Computed values

## Cu₂Ni₂Ge [P-3m1, No. 164]
r2SCAN results
volume: 12.8 Å³ per atom

## WNbS2Se2 [R3m]
SCAN+rVV10 results
volume: 20.0 Å³ per atom

## ordered AlP₀.₂Sb₀.₈ [I-4, No. 82], +2.4% biaxial strain in the (001) plane
LAK results
volume: 29.2 Å³ per atom

## LaTaNbIr2 [F222]
MACE-MPA-0 (machine-learned potential) results
volume: 21.5 Å³ per atom

## Mg₃Ti₄ [P6/mmm, No. 191]
PBEsol results
volume: 18.3 Å³ per atom

## KBrCl₂ [P6₃/mmc, No. 194]
r2SCAN+D3(BJ) results
volume: 38.9 Å³ per atom

## Mn2IrSn [F-43m]
HSE06 results
remark: not the ground state
volume: 16.5 Å³ per atom

## CuSrGe₃ [I4mm, No. 107]
r2SCAN results
volume: 19.9 Å³ per atom

## TlBa₂AgI₆ [R3, No. 146]
PET-MAD-S 1.6 (machine-learned potential) results
volume: 46.4 Å³ per atom

## ordered Mg₀.₅Zn₀.₅Se [Cm, No. 8]
HISS results
volume: 24.4 Å³ per atom

## ZrAl₂MgO₆ [P-3m1, No. 164]
TM results
volume: 10.6 Å³ per atom

## ordered Mg₀.₅Zn₀.₅O [P4/mmm, No. 123], at 5 GPa
PBEsol results
volume: 9.3 Å³ per atom